Relaxed structures from a DFT study of an N vacancy near the interface of pseudomorphic Al0.25Ga0.75N on GaN(0001)

They can include metastable forms and reference structures, such as a clean host or a free molecule. Learned potentials proposed many of the starting structures, and made any amorphous part.

A reaction's end (Al20Ga140HN159, charge +2), relaxed in r2SCAN:
320
Lattice="12.7344 0 0 0 11.0283 0 0 0 25.7721" pbc="T T T"
N 3.181 1.838 0.675
N 6.365 1.839 0.716
N 9.549 1.837 0.673
N 12.733 1.84 0.724
N 1.587 4.592 0.724
N 4.773 4.593 0.719
N 7.954 4.593 0.717
N 11.143 4.593 0.723
N -0.001 7.35 0.675
N 3.181 7.352 0.719
N 6.364 7.351 0.67
N 9.549 7.353 0.717
N 1.592 10.108 0.719
N 4.771 10.107 0.716
N 7.958 10.108 0.714
N 11.139 10.108 0.717
Ga 1.596 0.92 1.333
Ga 4.769 0.92 1.331
Ga 7.96 0.92 1.329
Ga 11.134 0.92 1.331
Ga 3.182 3.67 1.335
Ga 6.364 3.675 1.343
Ga 9.546 3.669 1.331
Ga 12.732 3.675 1.349
Ga 1.586 6.435 1.334
Ga 4.779 6.435 1.333
Ga 7.95 6.436 1.329
Ga 11.144 6.437 1.332
Ga 3.183 9.189 1.343
Ga 6.365 9.184 1.33
Ga 9.547 9.19 1.341
Ga 12.732 9.184 1.33
N 1.593 0.918 3.303
N 4.771 0.919 3.295
N 7.957 0.92 3.293
N 11.138 0.918 3.3
N 3.178 3.674 3.305
N 6.361 3.675 3.303
N 9.545 3.674 3.299
N 12.729 3.674 3.323
N 1.588 6.43 3.305
N 4.774 6.433 3.297
N 7.952 6.434 3.292
N 11.141 6.435 3.302
N 3.183 9.186 3.303
N 6.364 9.188 3.293
N 9.546 9.191 3.299
N 12.732 9.185 3.295
Ga 3.186 1.836 3.924
Ga 6.365 1.836 3.92
Ga 9.544 1.835 3.921
Ga 12.732 1.825 3.913
Ga 1.593 4.596 3.92
Ga 4.774 4.596 3.922
Ga 7.951 4.598 3.917
Ga 11.129 4.599 3.912
Ga 3.185 7.35 3.922
Ga -0.001 7.353 3.923
Ga 6.364 7.354 3.923
Ga 9.541 7.354 3.914
Ga 1.591 10.102 3.917
Ga 4.776 10.108 3.92
Ga 7.953 10.11 3.918
Ga 11.139 10.103 3.917
N 3.186 1.839 5.892
N 6.366 1.838 5.884
N 9.547 1.837 5.886
N 12.733 1.828 5.908
N 1.578 4.587 5.924
N 4.767 4.594 5.891
N 7.95 4.598 5.882
N 11.131 4.599 5.907
N 3.18 7.344 5.891
N 0.002 7.351 5.892
N 6.363 7.353 5.886
N 9.542 7.355 5.878
N 1.592 10.101 5.882
N 4.774 10.108 5.884
N 7.955 10.112 5.881
N 11.142 10.103 5.882
Ga 12.712 3.665 6.41
Ga 1.609 0.902 6.497
Ga 4.782 0.914 6.513
Ga 7.952 0.916 6.512
Ga 11.125 0.904 6.502
Ga 3.189 3.67 6.512
Ga 6.362 3.673 6.508
Ga 9.526 3.67 6.501
Ga 1.59 6.44 6.512
Ga 4.778 6.434 6.513
Ga 7.952 6.435 6.51
Ga 11.133 6.457 6.495
Ga 0 9.193 6.511
Ga 3.189 9.187 6.508
Ga 6.366 9.191 6.512
Ga 9.541 9.193 6.506
N 1.632 0.885 8.46
N 4.782 0.92 8.475
N 7.963 0.927 8.473
N 11.134 0.905 8.466
N 3.195 3.674 8.496
N 6.364 3.672 8.473
N 9.531 3.676 8.465
N 1.598 6.444 8.496
N 4.78 6.431 8.475
N 7.957 6.435 8.472
N 11.13 6.485 8.458
N 0.004 9.192 8.475
N 3.198 9.183 8.473
N 6.37 9.194 8.473
N 9.541 9.203 8.469
N 0.031 3.691 8.601
Ga 0.029 1.656 9.09
Ga 3.203 1.826 9.111
Ga 6.372 1.836 9.112
Ga 9.547 1.837 9.114
Ga 1.686 4.648 9.126
Ga 4.798 4.603 9.11
Ga 7.934 4.603 9.11
Ga 10.99 4.714 9.089
Ga 3.21 7.362 9.11
Ga 6.369 7.361 9.108
Ga 9.521 7.384 9.111
Ga 12.732 7.366 9.111
Ga 1.612 10.075 9.111
Ga 4.786 10.111 9.11
Ga 7.952 10.121 9.112
Ga 11.133 10.088 9.11
H 12.509 3.561 9.587
N 0.016 1.849 11.045
N 11.16 4.603 11.043
N 6.368 1.839 11.067
N 9.558 1.841 11.061
N 3.175 1.851 11.061
N 4.764 4.603 11.066
N 7.964 4.601 11.065
N 0.008 7.337 11.06
N 3.184 7.337 11.066
N 6.368 7.356 11.061
N 9.555 7.352 11.064
N 1.593 10.11 11.065
N 4.774 10.113 11.066
N 7.959 10.114 11.066
N 11.154 10.11 11.064
Ga 1.604 0.912 11.723
Ga 4.786 0.918 11.719
Ga 7.961 0.919 11.716
Ga 11.134 0.915 11.718
Ga 3.217 3.663 11.722
Ga 6.375 3.671 11.708
Ga 9.543 3.668 11.718
Ga 4.789 6.441 11.721
Ga 7.957 6.441 11.716
Ga 11.139 6.448 11.723
Ga 1.597 6.462 11.721
Ga 0.006 9.194 11.72
Ga 3.188 9.196 11.71
Ga 6.371 9.193 11.715
Ga 9.549 9.196 11.706
Ga 12.712 3.663 11.755
N 0.009 3.681 13.649
N 6.367 3.678 13.643
N 3.184 9.188 13.644
N 9.553 9.193 13.643
N 1.623 0.935 13.666
N 4.744 0.94 13.666
N 7.993 0.941 13.666
N 11.118 0.94 13.663
N 3.175 3.647 13.654
N 9.557 3.643 13.663
N 1.563 6.438 13.653
N 4.81 6.453 13.667
N 7.93 6.453 13.666
N 11.174 6.451 13.665
N 0.003 9.151 13.666
N 6.369 9.158 13.667
Ga 0.004 1.823 14.307
Al 3.184 1.832 14.282
Ga 6.37 1.839 14.298
Al 9.552 1.839 14.283
Ga 1.599 4.598 14.315
Ga 4.785 4.603 14.298
Ga 7.959 4.599 14.297
Ga 11.131 4.606 14.306
Ga 3.195 7.355 14.298
Al 6.372 7.357 14.283
Ga 9.547 7.358 14.298
Al 12.73 7.353 14.282
Ga 1.595 10.104 14.301
Ga 4.779 10.11 14.297
Ga 7.96 10.112 14.296
Ga 11.143 10.107 14.298
N 3.184 1.842 16.164
N 9.554 1.839 16.167
N 0.002 1.876 16.243
N 6.368 1.874 16.242
N 1.562 4.578 16.247
N 4.805 4.577 16.24
N 7.93 4.577 16.242
N 11.177 4.577 16.243
N 0.004 7.351 16.164
N 3.182 7.387 16.24
N 6.368 7.353 16.168
N 9.554 7.388 16.243
N 1.624 10.093 16.243
N 4.744 10.092 16.242
N 7.992 10.092 16.243
N 11.114 10.092 16.242
Ga 1.601 0.923 16.861
Ga 4.771 0.923 16.858
Ga 7.967 0.923 16.858
Ga 11.135 0.923 16.861
Al 0 3.676 16.859
Ga 3.187 3.668 16.865
Al 6.369 3.676 16.852
Ga 9.55 3.668 16.861
Ga 1.586 6.44 16.865
Ga 4.784 6.438 16.859
Ga 7.954 6.438 16.859
Ga 11.15 6.439 16.861
Ga 0.001 9.183 16.86
Al 3.185 9.191 16.854
Ga 6.369 9.184 16.858
Al 9.551 9.191 16.853
N 0 3.676 18.741
N 6.367 3.677 18.737
N 3.183 9.19 18.738
N 9.552 9.191 18.738
N 1.625 0.939 18.808
N 4.742 0.939 18.806
N 7.993 0.939 18.807
N 11.111 0.938 18.808
N 3.183 3.638 18.809
N 9.552 3.639 18.808
N 1.559 6.452 18.81
N 4.808 6.452 18.806
N 7.927 6.452 18.807
N 11.177 6.452 18.808
N 0 9.151 18.807
N 6.367 9.153 18.807
Ga 0 1.845 19.422
Al 3.184 1.838 19.419
Ga 6.367 1.845 19.418
Al 9.551 1.838 19.418
Ga 1.586 4.591 19.423
Ga 4.782 4.592 19.421
Ga 7.953 4.592 19.419
Ga 11.148 4.592 19.422
Al 0 7.353 19.419
Ga 3.185 7.36 19.421
Al 6.368 7.353 19.416
Ga 9.551 7.36 19.419
Ga 1.598 10.105 19.42
Ga 4.77 10.106 19.418
Ga 7.965 10.106 19.418
Ga 11.137 10.105 19.42
N 3.183 1.838 21.304
N 9.551 1.838 21.303
N 0 7.352 21.305
N 6.367 7.352 21.302
N 0 1.876 21.375
N 6.367 1.876 21.372
N 1.558 4.576 21.375
N 4.807 4.576 21.373
N 7.926 4.576 21.372
N 11.175 4.576 21.374
N 3.183 7.39 21.373
N 9.551 7.39 21.372
N 1.624 10.091 21.373
N 4.742 10.09 21.372
N 7.992 10.09 21.372
N 11.11 10.09 21.373
Ga 1.598 0.923 21.98
Ga 4.768 0.923 21.978
Ga 7.965 0.923 21.977
Ga 11.136 0.923 21.979
Al -0.001 3.676 21.981
Ga 3.183 3.668 21.98
Al 6.366 3.676 21.978
Ga 9.55 3.668 21.979
Ga 1.585 6.437 21.98
Ga 4.782 6.437 21.978
Ga 7.952 6.437 21.977
Ga 11.149 6.437 21.979
Ga 0 9.182 21.979
Al 3.183 9.19 21.979
Ga 6.366 9.182 21.976
Al 9.55 9.19 21.978
N 1.625 0.939 23.937
N 4.739 0.939 23.934
N 7.993 0.939 23.933
N 11.107 0.939 23.936
N 3.181 3.636 23.937
N 9.55 3.636 23.936
N 6.365 3.676 23.871
N 12.733 3.675 23.875
N 1.556 6.452 23.937
N 4.808 6.452 23.934
N 7.923 6.453 23.934
N 11.176 6.452 23.937
N -0.001 9.149 23.936
N 6.365 9.15 23.932
N 3.182 9.189 23.872
N 9.55 9.19 23.871
Ga -0.001 1.842 24.535
Al 3.182 1.838 24.543
Ga 6.366 1.842 24.531
Al 9.549 1.838 24.542
Ga 1.587 4.592 24.535
Ga 4.777 4.593 24.533
Ga 7.953 4.593 24.531
Ga 11.145 4.592 24.535
Al -0.001 7.351 24.543
Ga 3.182 7.356 24.533
Al 6.365 7.352 24.54
Ga 9.549 7.356 24.531
Ga 1.595 10.106 24.533
Ga 4.771 10.107 24.531
Ga 7.961 10.107 24.53
Ga 11.137 10.106 24.532

A reaction's end (Al20Ga140HN159, charge +2), relaxed in HSE06:
320
Lattice="12.7344 0 0 0 11.0283 0 0 0 25.7721" pbc="T T T"
N -0.001 1.837 0.717
N 3.183 1.835 0.674
N 6.368 1.837 0.716
N 9.551 1.835 0.67
N 1.59 4.591 0.719
N 4.777 4.591 0.719
N 7.957 4.591 0.716
N 11.145 4.591 0.716
N 0 7.349 0.673
N 6.367 7.349 0.672
N 3.184 7.351 0.718
N 9.551 7.352 0.715
N 1.593 10.104 0.716
N 4.774 10.104 0.715
N 7.961 10.105 0.714
N 11.141 10.105 0.715
Ga 1.595 0.917 1.328
Ga 4.771 0.917 1.327
Ga 7.965 0.918 1.328
Ga 11.137 0.918 1.329
Ga -0.001 3.672 1.343
Ga 3.184 3.667 1.331
Ga 6.369 3.672 1.343
Ga 9.551 3.667 1.328
Ga 1.587 6.433 1.33
Ga 4.781 6.433 1.33
Ga 7.955 6.434 1.328
Ga 11.147 6.433 1.329
Ga -0.001 9.182 1.33
Ga 3.184 9.188 1.342
Ga 6.368 9.182 1.329
Ga 9.551 9.187 1.343
N 1.593 0.913 3.294
N 4.775 0.913 3.292
N 7.964 0.914 3.292
N 11.141 0.915 3.294
N 0.001 3.671 3.306
N 3.185 3.669 3.301
N 6.371 3.671 3.305
N 9.554 3.668 3.292
N 1.591 6.43 3.299
N 4.78 6.43 3.298
N 7.96 6.431 3.292
N 11.146 6.43 3.295
N 0.001 9.183 3.295
N 3.185 9.186 3.303
N 6.369 9.184 3.293
N 9.553 9.186 3.302
Ga 0 1.829 3.915
Ga 3.185 1.826 3.913
Ga 6.37 1.827 3.911
Ga 9.553 1.833 3.921
Ga 1.592 4.592 3.912
Ga 4.78 4.591 3.912
Ga 7.967 4.593 3.911
Ga 11.141 4.592 3.915
Ga -0.001 7.349 3.92
Ga 3.186 7.349 3.913
Ga 9.553 7.348 3.918
Ga 6.373 7.35 3.918
Ga 1.591 10.103 3.918
Ga 4.779 10.104 3.917
Ga 7.961 10.104 3.918
Ga 11.144 10.105 3.919
N 0.001 1.829 5.886
N 3.185 1.822 5.882
N 6.371 1.823 5.879
N 9.554 1.833 5.887
N 1.592 4.59 5.895
N 4.784 4.588 5.894
N 7.971 4.594 5.88
N 11.145 4.591 5.886
N 0.003 7.347 5.89
N 3.187 7.348 5.887
N 6.374 7.35 5.884
N 9.556 7.347 5.885
N 1.593 10.101 5.886
N 4.779 10.102 5.886
N 7.962 10.102 5.884
N 11.146 10.103 5.886
Ga 1.59 0.907 6.506
Ga 4.78 0.908 6.504
Ga 7.965 0.908 6.506
Ga 11.142 0.91 6.509
Ga 3.187 3.655 6.462
Ga 6.392 3.659 6.473
Ga 9.556 3.669 6.506
Ga 12.725 3.663 6.484
Ga 1.595 6.438 6.487
Ga 4.784 6.439 6.489
Ga 7.966 6.431 6.505
Ga 11.143 6.429 6.508
Ga -0.001 9.187 6.51
Ga 3.187 9.19 6.506
Ga 6.372 9.188 6.509
Ga 9.554 9.185 6.509
N 1.591 0.908 8.473
N 4.774 0.915 8.474
N 7.963 0.911 8.473
N 11.145 0.913 8.476
N 0.002 3.665 8.485
N 3.19 3.656 8.465
N 6.405 3.651 8.456
N 9.563 3.672 8.475
N 1.602 6.426 8.491
N 4.784 6.421 8.47
N 7.963 6.431 8.473
N 11.148 6.427 8.475
N 0.002 9.179 8.477
N 3.187 9.182 8.48
N 6.368 9.185 8.476
N 9.554 9.185 8.477
Ga 1.594 4.582 8.947
Ga 4.823 4.558 8.935
Ga 0 1.816 9.104
Ga 3.179 1.811 9.1
Ga 6.374 1.815 9.091
Ga 9.553 1.832 9.1
Ga 7.981 4.6 9.089
Ga 11.141 4.599 9.103
Ga 12.728 7.349 9.103
Ga 3.2 7.356 9.094
Ga 6.378 7.353 9.099
Ga 9.556 7.352 9.104
Ga 1.588 10.098 9.103
Ga 4.781 10.105 9.105
Ga 7.963 10.104 9.102
Ga 11.144 10.104 9.105
H 3.871 5.268 10.611
N 4.593 4.663 11.025
N 0.004 1.841 11.065
N 3.151 1.838 11.06
N 9.546 1.845 11.059
N 6.341 1.856 11.056
N 7.951 4.612 11.056
N 11.164 4.599 11.065
N 0.015 7.326 11.063
N 3.195 7.321 11.073
N 6.383 7.371 11.064
N 9.56 7.352 11.066
N 1.583 10.097 11.064
N 4.771 10.117 11.069
N 7.958 10.124 11.064
N 11.15 10.108 11.066
Ga 1.574 0.894 11.718
Ga 4.758 0.925 11.719
Ga 7.96 0.925 11.709
Ga 11.128 0.916 11.713
Ga 6.439 3.646 11.71
Ga 9.558 3.672 11.711
Ga 12.716 3.655 11.718
Ga 11.142 6.437 11.72
Ga 7.972 6.452 11.719
Ga 3.176 9.206 11.704
Ga 6.377 9.218 11.717
Ga 9.551 9.196 11.7
Ga 12.729 9.186 11.717
Ga 3.039 3.618 11.761
Ga 1.59 6.475 11.752
Ga 4.832 6.565 11.813
N 6.337 3.695 13.615
N 12.732 3.682 13.642
N 3.177 9.189 13.643
N 9.544 9.197 13.642
N 1.611 0.933 13.667
N 4.731 0.943 13.666
N 11.105 0.942 13.664
N 7.975 0.95 13.661
N 3.155 3.643 13.679
N 9.539 3.65 13.66
N 1.559 6.444 13.676
N 4.807 6.467 13.711
N 7.924 6.459 13.669
N 11.167 6.453 13.668
N 6.362 9.163 13.669
N 12.729 9.152 13.667
Al 3.168 1.825 14.295
Ga 6.353 1.842 14.295
Al 9.542 1.844 14.279
Ga 12.725 1.833 14.302
Ga 1.569 4.596 14.33
Ga 4.759 4.601 14.305
Ga 7.95 4.608 14.297
Ga 11.128 4.603 14.301
Ga 3.175 7.37 14.326
Al 6.382 7.372 14.31
Ga 9.548 7.365 14.3
Al 12.717 7.357 14.291
Ga 1.584 10.105 14.303
Ga 4.769 10.112 14.301
Ga 7.957 10.119 14.298
Ga 11.133 10.112 14.297
N 3.175 1.841 16.174
N 9.544 1.843 16.165
N 6.358 1.882 16.236
N 12.728 1.877 16.243
N 4.795 4.58 16.24
N 7.917 4.58 16.237
N 11.166 4.58 16.242
N 6.365 7.359 16.185
N 9.546 7.391 16.245
N 12.73 7.353 16.172
N 1.616 10.094 16.246
N 4.738 10.096 16.245
N 7.984 10.099 16.243
N 11.107 10.095 16.242
N 1.552 4.582 16.258
N 3.175 7.391 16.257
Ga 1.59 0.925 16.865
Ga 4.762 0.927 16.862
Ga 7.96 0.93 16.858
Ga 11.126 0.926 16.859
Ga 3.176 3.667 16.87
Al 6.359 3.68 16.857
Ga 9.542 3.669 16.858
Al 12.723 3.676 16.863
Ga 1.575 6.443 16.875
Ga 4.78 6.442 16.868
Ga 7.95 6.441 16.866
Ga 11.143 6.44 16.863
Al 3.178 9.197 16.863
Ga 6.363 9.191 16.867
Al 9.545 9.195 16.855
Ga 12.727 9.185 16.863
N 6.361 3.679 18.739
N 12.728 3.677 18.744
N 3.179 9.193 18.745
N 9.545 9.193 18.739
N 1.618 0.94 18.81
N 4.738 0.941 18.808
N 7.985 0.942 18.805
N 11.104 0.94 18.806
N 3.178 3.641 18.812
N 9.544 3.641 18.805
N 1.554 6.454 18.816
N 4.803 6.453 18.811
N 7.923 6.452 18.81
N 11.17 6.453 18.809
N 6.362 9.157 18.812
N 12.729 9.154 18.809
Al 3.178 1.839 19.421
Ga 6.362 1.849 19.422
Al 9.545 1.84 19.417
Ga 12.728 1.847 19.423
Ga 1.578 4.592 19.426
Ga 4.778 4.593 19.425
Ga 7.947 4.592 19.422
Ga 11.143 4.593 19.423
Ga 3.18 7.363 19.426
Al 6.364 7.354 19.42
Ga 9.547 7.363 19.422
Al 12.728 7.354 19.422
Ga 1.593 10.107 19.424
Ga 4.764 10.108 19.424
Ga 7.962 10.109 19.421
Ga 11.13 10.107 19.421
N 3.18 1.838 21.305
N 9.547 1.839 21.302
N 6.364 7.352 21.304
N 12.731 7.353 21.306
N 6.364 1.876 21.373
N 12.731 1.875 21.374
N 1.556 4.576 21.376
N 4.804 4.577 21.375
N 7.923 4.576 21.373
N 11.171 4.577 21.374
N 3.181 7.39 21.376
N 9.548 7.39 21.373
N 1.62 10.091 21.375
N 4.74 10.092 21.375
N 7.988 10.092 21.372
N 11.107 10.091 21.372
Ga 1.596 0.924 21.98
Ga 4.765 0.924 21.98
Ga 7.963 0.924 21.978
Ga 11.131 0.923 21.978
Ga 3.18 3.667 21.981
Al 6.364 3.676 21.981
Ga 9.547 3.667 21.979
Al 12.73 3.676 21.981
Ga 1.581 6.438 21.981
Ga 4.78 6.438 21.981
Ga 7.948 6.438 21.979
Ga 11.146 6.438 21.98
Al 3.18 9.191 21.981
Ga 6.365 9.182 21.978
Al 9.548 9.191 21.979
Ga 12.73 9.182 21.98
N 1.624 0.938 23.935
N 4.739 0.938 23.935
N 7.991 0.938 23.933
N 11.107 0.937 23.933
N 3.182 3.635 23.936
N 9.549 3.635 23.934
N 6.365 3.675 23.873
N 12.732 3.675 23.873
N 1.556 6.451 23.936
N 4.808 6.451 23.936
N 7.923 6.451 23.934
N 11.175 6.452 23.934
N 6.365 9.149 23.933
N 12.732 9.149 23.934
N 3.182 9.188 23.873
N 9.549 9.189 23.87
Al 3.182 1.836 24.543
Ga 6.366 1.841 24.532
Al 9.549 1.836 24.541
Ga 12.732 1.841 24.532
Ga 1.586 4.591 24.534
Ga 4.778 4.591 24.534
Ga 7.953 4.591 24.532
Ga 11.145 4.591 24.532
Ga 3.182 7.356 24.533
Al 6.366 7.351 24.542
Ga 9.549 7.356 24.531
Al 12.733 7.351 24.542
Ga 1.594 10.105 24.532
Ga 4.77 10.105 24.531
Ga 7.962 10.105 24.531
Ga 11.136 10.105 24.532
